iridium (111) surface, bare before adsorption, with 11.8 × 10¹⁴ N atoms/cm² adsorbed, reaction N(g) → N(surface), 0.76 nm² cell by RPBE//r2SCAN+rVV10 (remark: r2SCAN+rVV10 missed its lab check) → mean reaction energy (from zero up to this coverage) -4.11 eV
CH$_{3}$N on the (0001) surface of cobalt by optB88-vdW//rev-vdW-DF2 (remark: the same calculation in rev-vdW-DF2 missed its lab check) → formation energy (against CH4(g), NH3(g) and H2(g)) 0.31 eV
near-interface O dangling bond bonded to two Hf for a-HfO$_{2}$ on 1L-WSe$_{2}$, 1.5 Å into the amorphous HfO2 from interface 1, Fermi level at the VBM of monolayer WSe2, against H2 molecules by HISS (remark: one site in one model; not checked against measurements) → formation energy from the H-passivated site (charge -1) 1.79 eV
cubic intermetallic RhAl (space group Pm$\bar{3}$m, #221), native rhodium interstitial by PBEsol (remark: not checked against measurements) → effective formation energy (stoichiometric crystal at 300 °C) 7.17 eV